[DFT (r2SCAN)] KSnI3 (space group R-3): E_form = -0.98 eV/atom
[DFT (r2SCAN)] KMn2AsS (space group No. 65): largest atomic magnetic moment = 3.91 Bohr magnetons, μ_0M_s = 0.00 T, energetic preference for ferromagnetism over the lowest-lying alternative ordering = -495 meV per magnetic atom
[DFT-PBE] intermetallic Y3Mg2Ga3 (space group No. 193): calculated energy gap = 0.00 eV
[DFT (r2SCAN)] MoIr3 (space group Pm-3m): crystallographic density Dx = 19.36 g/cc, decomposition energy (negative if stable) = 71 meV atom⁻¹, cohesive energy Ec = 7.04 eV/atom, DOS at the Fermi level = 0.65 per eV per atom